First-principles data

Compound	Symmetry	Theory	Surface energy per unit area [J m-2]
RhSn<sub>4</sub> (10-11)	P3<sub>1</sub>21, #152	r2SCAN	0.66